First-principles data

The reaction AlMe2(OiPr) → AlMe(OiPr)* + Me* (AlMe2(OiPr) = isopropoxodimethylaluminium) on model Ru native oxide: disordered RuO2 overlayer on Ru(0001), 3.8 OH per nm² (in-plane cell area 1.57 nm², pressure of the gas 10 Pa) was studied in transition-state theory on r2SCAN+rVV10 (remark: this method missed its lab check on sticking probabilities; a higher saddle may lie on the way; a lower, reacted state exists; a structure isn't fully relaxed; one patch of a glass that a learned potential made; the adsorbed molecule has a nearly broken bond; the reference surface relaxed to a lower form), where its Arrhenius activation energy of the reaction from the adsorbed state (250 °C) equals 0.14 eV, its log10 of the prefactor of the reaction from the adsorbed state in s⁻¹ (250 °C) equals 13.0, its log10 of the rate constant of the reaction from the adsorbed state in s⁻¹ (250 °C) equals 11.6 and its log10 of the forward rate per site in s⁻¹, ignoring the reverse reaction (250 °C) equals 4.3.
Within transition-state theory on r2SCAN+rVV10, the reaction HfCl4 → HfCl3* + Cl* at a full inhibitor layer of (dimethylamino)trimethylsilane (bound by SiMe3(NMe2) → SiC5H14N* + ½ H2; 2.2 per nm²), less one molecule per cell, on Ru (10-10), bare (in-plane cell area 0.92 nm², pressure of the gas 10 Pa) (remark: not checked against measurements; r2SCAN+rVV10's magnetism here may be an artefact; with estimated vibrations) is found to have a Arrhenius activation energy of the reaction from the adsorbed state (250 °C) of 0.27 eV, a log10 of the prefactor of the reaction from the adsorbed state in s⁻¹ (250 °C) of 13.1, a log10 of the rate constant of the reaction from the adsorbed state in s⁻¹ (250 °C) of 10.5, a log10 of the reverse rate constant in s⁻¹ (250 °C) of 9.6 and a log10 of the forward rate per site in s⁻¹, ignoring the reverse reaction (250 °C) of 4.1.
Within transition-state theory on optB88-vdW//r2SCAN+rVV10, the reaction O-H* + MoCl5 → O-MoCl4* + HCl on aminated monoclinic HfO2(001), with 3.8 bridging NH2 and 3.8 bridging OH per nm² (1.06 nm² cell, gas at 10 Pa) (remark: r2SCAN+rVV10 missed its lab check on sticking probabilities; the adsorbed molecule has a nearly broken bond; the slab has a lower form; with estimated vibrations) is found to have a Arrhenius activation energy of the reaction from the adsorbed state (250 °C) of 0.53 eV and a log10 of the rate constant of the reaction from the adsorbed state in s⁻¹ (250 °C) of 8.6.
Within transition-state theory on optB88-vdW//r2SCAN+rVV10, the reaction Ru(EtCp)* + H2 → RuH(EtCp)* + H* (with that H on an atom that held the fragment) on amorphous MoO3 with 4.1 OH per nm² (a model of molybdenum's native oxide), carrying the product of O-H* + Ru(EtCp)(dmpd) → O-Ru(EtCp)* + Hdmpd (1.46 nm² cell, gas at 10 Pa) (remark: not checked against measurements; from a constrained structure, not a true saddle; one patch of a glass that a learned potential made; the precursor's own reaction is doubtful; with estimated vibrations) is found to have a Arrhenius activation energy of the reaction from the adsorbed state (250 °C) of 0.77 eV, a log10 of the rate constant of the reaction from the adsorbed state in s⁻¹ (250 °C) of 3.4, a log10 of the reverse rate constant in s⁻¹ (250 °C) of 6.9 and a log10 of the forward rate per site in s⁻¹, ignoring the reverse reaction (250 °C) of -3.4.
The reaction [C6H6N]* + MoO2Cl2 → Cl* + [C6H6N]MoO2Cl at a full inhibitor layer of aniline (bound by aniline → C6H6N* + ½ H2; 3.7 per nm²) on bare Cu(110) (1.08 nm² cell, gas at 10 Pa) was studied in transition-state theory on rev-vdW-DF2//r2SCAN+rVV10 (remark: not checked against measurements; from a constrained structure, not a true saddle; the top may be a constrained point on the way into the layer; with estimated vibrations), where its Arrhenius activation energy of the reaction from the adsorbed state (400 °C) equals 0.63 eV, its log10 of the rate constant of the reaction from the adsorbed state in s⁻¹ (400 °C) equals 7.4 and its log10 of the reaction probability per collision (400 °C) equals -5.7.
The reaction Ru(tmm)(CO)3 → Ru(tmm)(CO)2* + CO* (Ru(tmm)(CO)3 = tricarbonyl(trimethylenemethane)ruthenium) at a full inhibitor layer of benzaldehyde (bound by benzaldehyde → benzaldehyde*; 2.2 per nm²), less one molecule per cell, on bare TiN(100) (1.78 nm² cell, gas at 10 Pa) was studied in transition-state theory on r2SCAN+rVV10 (remark: not checked against measurements; a higher saddle may lie on the way; from a constrained structure, not a true saddle; with estimated vibrations), where its Arrhenius activation energy of the reaction from the adsorbed state (250 °C) equals 0.74 eV, its log10 of the prefactor of the reaction from the adsorbed state in s⁻¹ (250 °C) equals 13.1, its log10 of the rate constant of the reaction from the adsorbed state in s⁻¹ (250 °C) equals 5.9, its log10 of the reverse rate constant in s⁻¹ (250 °C) equals 6.3 and its log10 of the forward rate per site in s⁻¹, ignoring the reverse reaction (250 °C) equals 0.9.
The reaction [C2H5O]* + MoCl5 → Cl* + [C2H5O]MoCl4 at a full inhibitor layer of ethanol (bound by EtOH → C2H5O* + H*; 5.1 per nm²) on bare C54-TiSi2(001) (1.57 nm² cell, gas at 10 Pa) was studied in transition-state theory on rev-vdW-DF2//r2SCAN+rVV10 (remark: not checked against measurements; an unconfirmed saddle; the adsorbed precursor is ionized, so this holds only at about one per cell; the slab has a lower form; with estimated vibrations), where its Arrhenius activation energy of the reaction from the adsorbed state (400 °C) equals 0.81 eV and its log10 of the rate constant of the reaction from the adsorbed state in s⁻¹ (400 °C) equals 4.6.
Within transition-state theory on ωB97M-V//r2SCAN+rVV10, the reaction HfCl4 → HfCl3* + Cl* (opening one of the surface's Si-O bonds) on dried a-SiO2 with strained, exposed Si sites and 1.4 free OH/nm² (in-plane cell area 1.45 nm², pressure of the gas 10 Pa) (remark: r2SCAN+rVV10 missed its lab check on sticking probabilities; a higher saddle may lie on the way; one patch of a glass that a learned potential made; the slab has a lower form) is found to have a Arrhenius activation energy of the reaction from the adsorbed state (250 °C) of 0.22 eV, a log10 of the rate constant of the reaction from the adsorbed state in s⁻¹ (250 °C) of 10.7, a log10 of the reverse rate constant in s⁻¹ (250 °C) of -5.7 and a log10 of the reaction probability per collision (250 °C) of 0.0.
Within transition-state theory on optB88-vdW//r2SCAN+rVV10, the reaction Mo(NMe2)3* + H2 → MoH(NMe2)2* + HNMe2 on amorphous WO3 with 4.1 OH per nm² (a model of tungsten's native oxide), carrying the product of O-H* + Mo(NMe2)4 → O-Mo(NMe2)3* + HNMe2 (in-plane cell area 1.46 nm², pressure of the gas 10 Pa) (remark: not checked against measurements; one patch of a glass that a learned potential made; the precursor's own reaction is doubtful) is found to have a Arrhenius activation energy of the reaction from the adsorbed state (250 °C) of 0.98 eV, a log10 of the rate constant of the reaction from the adsorbed state in s⁻¹ (250 °C) of 0.4, a log10 of the reverse rate constant in s⁻¹ (250 °C) of 4.7, a Arrhenius activation energy of desorption of the gaseous product (250 °C) of 1.14 eV, a log10 of the rate constant of desorption of the gaseous product in s⁻¹ (250 °C) of 6.3 and a log10 of the reaction probability per collision (250 °C) of -12.1.
The reaction C4H10O3P* + H2O → BuPO3H2 + OH* at a full inhibitor layer of butylphosphonic acid (bound by BuPO3H2 + OH* → PC4H10O3* + H2O; 5.4 per nm²) on amorphous Al2O3 surface bearing 7.2 OH groups per nm² (in-plane cell area 1.11 nm², pressure of the gas 10 Pa) was studied in transition-state theory on ωB97M-V//r2SCAN+rVV10 (remark: r2SCAN+rVV10 missed its lab check on layers' densities and losses; an upper limit; one patch of a glass that a learned potential made; the reference surface relaxed to a lower form; the slab has a lower form), where its Arrhenius activation energy of the reaction from the adsorbed state (250 °C) equals 1.07 eV, its log10 of the rate constant of the reaction from the adsorbed state in s⁻¹ (250 °C) equals 1.0 and its log10 of the reaction probability per collision (250 °C) equals -12.1.
The reaction O-H* + MoF6 → O-MoF5* + HF (with that O pulled off the surface in the product's settled form) on hydroxylated w-ZnO(0001) with 5.6 bridging OH nm⁻² (in-plane cell area 1.08 nm², pressure of the gas 10 Pa) was studied in transition-state theory on rev-vdW-DF2//r2SCAN+rVV10 (remark: this method missed its lab check on sticking probabilities; includes a rearrangement of the surface; the polar slab has an unscreened field; the saddle may be that of another motion), where its Arrhenius activation energy of the reaction from the adsorbed state (250 °C) equals 0.96 eV and its log10 of the rate constant of the reaction from the adsorbed state in s⁻¹ (250 °C) equals 6.5.
The reaction Ru(tmm)(CO)3 → RuC6H6O2* + CO* (Ru(tmm)(CO)3 = tricarbonyl(trimethylenemethane)ruthenium) at a full inhibitor layer of aniline (bound by aniline → C6H6N* + ½ H2; 3.9 per nm²) on Mo(110) with a (2×1) overlayer of 0.5 ML O in threefold hollow sites (in-plane cell area 1.82 nm², pressure of the gas 10 Pa) was studied in transition-state theory on optB88-vdW//r2SCAN+rVV10 (remark: not checked against measurements; a higher saddle may lie on the way; from a constrained structure, not a true saddle; the inhibitors move aside, over an unknown barrier; with estimated vibrations), where its Arrhenius activation energy of the reaction from the adsorbed state (250 °C) equals 3.25 eV, its log10 of the rate constant of the reaction from the adsorbed state in s⁻¹ (250 °C) equals -18.8, its log10 of the reverse rate constant in s⁻¹ (250 °C) equals 3.3 and its log10 of the forward rate per site in s⁻¹, ignoring the reverse reaction (250 °C) equals -27.8.
The reaction Ru(acac)(CO)2* + H2 → RuH(CO)2* + Hacac on hydroxylated monoclinic ZrO2(-111), with 4.5 bridging OH per nm², carrying the product of Ru(acac)2(CO)2 → Ru(acac)(CO)2* + acac* (1.33 nm² cell, gas at 10 Pa) was studied in transition-state theory on rev-vdW-DF2//r2SCAN+rVV10 (remark: not checked against measurements; a higher saddle may lie on the way; the precursor's own reaction is doubtful), where its Arrhenius activation energy of the reaction from the adsorbed state (250 °C) equals 1.33 eV, its log10 of the rate constant of the reaction from the adsorbed state in s⁻¹ (250 °C) equals -2.5, its log10 of the reverse rate constant in s⁻¹ (250 °C) equals 12.8 and its log10 of the reaction probability per collision (250 °C) equals -15.2.
The reaction Ru(acac)3 → C15H20O6Ru* + H* (by C-H scission; Ru(acac)3 = tris(acetylacetonato)ruthenium) on bare W(110) (1.48 nm² cell, gas at 10 Pa) was studied in transition-state theory on optB88-vdW//r2SCAN+rVV10 (remark: r2SCAN+rVV10 missed its lab check on sticking probabilities; a lower path may exist; crowded by its periodic images; the adsorbed molecule has a nearly broken bond), where its Arrhenius activation energy of the reaction from the adsorbed state (250 °C) equals 1.70 eV and its log10 of the rate constant of the reaction from the adsorbed state in s⁻¹ (250 °C) equals -1.9.
Within transition-state theory on ωB97M-V//r2SCAN+rVV10, the reaction [C8H18O3P]* + Mo(CO)6 → [C8H18O3P]Mo(CO)5* + CO at a full inhibitor layer of octylphosphonic acid (bound by OctPO3H2 + NH2* → PC8H18O3* + NH3; 4.3 per nm²), less one molecule per cell, on a-Si3N4 with an areal density of 4.3 per nm² for NH2 and 4.3 per nm² for NH (in-plane cell area 1.16 nm², pressure of the gas 10 Pa) (remark: not checked against measurements; its edge-sharing tetrahedra may be unusually reactive; one patch of a glass that a learned potential made; the reference layer relaxed to a lower form; the slab has a lower form; with estimated vibrations) is found to have a Arrhenius activation energy of the reaction from the adsorbed state (250 °C) of 1.75 eV, a log10 of the rate constant of the reaction from the adsorbed state in s⁻¹ (250 °C) of -4.6, a log10 of the reverse rate constant in s⁻¹ (250 °C) of 4.9 and a log10 of the reaction probability per collision (250 °C) of -16.9.
The reaction O-H* + RuO4 → O-RuO3(OH)* on GaN(0001), with OH on three in four of the top Ga atoms and H2O on the rest (1.05 nm² cell, gas at 10 Pa) was studied in transition-state theory on r2SCAN+rVV10 (remark: this method missed its lab check on sticking probabilities; a higher saddle may lie on the way; a lower path may exist; other bonds change too; the polar slab has an unscreened field; the slab has a lower form), where its Arrhenius activation energy of the reaction from the adsorbed state (250 °C) equals 0.90 eV, its log10 of the prefactor of the reaction from the adsorbed state in s⁻¹ (250 °C) equals 10.8, its log10 of the rate constant of the reaction from the adsorbed state in s⁻¹ (250 °C) equals 2.0, its log10 of the reverse rate constant in s⁻¹ (250 °C) equals 10.6 and its log10 of the forward rate per site in s⁻¹, ignoring the reverse reaction (250 °C) equals -5.7.
The reaction Ta(NMe2)5 → Ta(NMe2)4* + NMe2* (Ta(NMe2)5 = pentakis(dimethylamido)tantalum) at a full inhibitor layer of bis(dimethylamino)dimethylsilane (bound by SiMe2(NMe2)2 → SiC4H12N* + C2H6N*; 1.3 per nm²) on distorted cubic TaN(100), bare (in-plane cell area 1.54 nm², pressure of the gas 10 Pa) was studied in transition-state theory on rev-vdW-DF2//r2SCAN+rVV10 (remark: not checked against measurements; from a constrained structure, not a true saddle; its electronic state is in doubt; the ideal slab's distortion is peculiar to this cell; with estimated vibrations), where its Arrhenius activation energy of the reaction from the adsorbed state (250 °C) equals 1.49 eV, its log10 of the rate constant of the reaction from the adsorbed state in s⁻¹ (250 °C) equals -4.1 and its log10 of the forward rate per site in s⁻¹, ignoring the reverse reaction (250 °C) equals -13.5.
Within transition-state theory on HSE06-D3(BJ)//r2SCAN+rVV10, the reaction Si-H* + Hf(NEtMe)4 → Si-Hf(NEtMe)3* + HNEtMe (Hf(NEtMe)4 = tetrakis(ethylmethylamido)hafnium) on 4H-SiC(0001), with one H on each top Si atom (1.56 nm² cell, gas at 10 Pa) (remark: r2SCAN+rVV10 missed its lab check on sticking probabilities; a lower path may exist; on the hexagonally stacked one of this polytype's two terraces; the saddle may be that of another motion) is found to have a Arrhenius activation energy of the reaction from the adsorbed state (250 °C) of 1.67 eV, a log10 of the rate constant of the reaction from the adsorbed state in s⁻¹ (250 °C) of -6.0, a log10 of the reverse rate constant in s⁻¹ (250 °C) of 1.0 and a log10 of the reaction probability per collision (250 °C) of -17.7.